DFT results

MoNbSe$_8$W$_2$ [Pmm2] / rVV10 / volume: 21.7 Å³/atom